DFT results

| crystal | symmetry | case | lab value | functional | remark | surface energy σ [J m-2] |
|---|---|---|---|---|---|---|
| Ga2Al3As4Sb | R3m | (11-20) surface, 6.1 Å film | - | MACE-MPA-0 (machine-learned potential) | - | 0.56 |
| HfN | P6<sub>3</sub>/mmc | (10-10) slab, 5.4 Å film | - | SevenNet-0 (machine-learned potential) | - | 1.85 |
| LiAlO2 | P41212 | (001) surface, 7.8 Å film | - | DFT-PBEsol | - | 1.69 |
| Au | Fm-3m | (1 1 1) slab, 7.1 Å film | Au (Fm-3m): mean surface energy = 1.35 J/m² (solid-vapor) | SevenNet-0 (machine-learned potential) | - | 0.72 |
| SrRu<sub>2</sub>As<sub>2</sub> | I4/mmm | (1 0 0) slab, 6.3 Å film | - | DFT-PBEsol | - | 1.55 |
| rock-salt CdO | - | (0 0 1) slab, 21.5 Å film | CdO (Fm-3m): mean surface energy = 0.5 J/m² (rough surface enthalpy from heat of dissolution of powder, heat of solution calorimetry) | AM05 | doubtful: it includes the strain energy of another functional's geometry | 0.64 |
| MgInAlO<sub>4</sub> | R3m | (11-20) slab, 6.6 Å film | - | DFT-PBEsol | - | 1.28 |
| NbAs | I41md | (110) surface, 6.1 Å film | - | SevenNet-0 (machine-learned potential) | - | 1.39 |
| hcp Rh | P63/mmc | (11-20) surface, 5.5 Å film | - | PET-MAD-S 1.6 (machine-learned potential) | - | 2.71 |
| Ga2NP | R3m | (11-20) surface, 7.1 Å film | - | DFT-PBE | - | 0.44 |
| baddeleyite-type HfO<sub>2</sub> | - | (0 0 1) slab, 13.1 Å film | - | DFT-r2SCAN | - | 1.72 |
| Li<sub>4</sub>PH | I4<sub>1</sub>/a | (0 0 1) slab, 12.1 Å film | - | PET-OMat-S+D3(BJ) (machine-learned potential) | - | 0.95 |
| Ag | R-3m | (11-20) slab, 5.7 Å film | Ag (Fm-3m): mean surface energy = 1.14 J/m² | DFT-r2SCAN | - | 1.08 |
| HgMg3S3Se | P3m1 | (11-20) surface, 6.2 Å film | - | DFT-PBE | - | 0.43 |
| Ag<sub>2</sub>CuSn | Pmn2<sub>1</sub> | (1 0 0) slab, 6.9 Å film | - | DFT-PBEsol | - | 0.86 |
| NiAs-type CrSe | P63/mmc | (10-10) surface, 13.1 Å film | - | BLYP | not the ground state; doubtful: it includes the strain energy of another functional's geometry | 0.25 |